DFT results

Within HSE06, MnSbTe2Br (P3m1) is found to have a calculated smallest direct gap of 1.40 eV.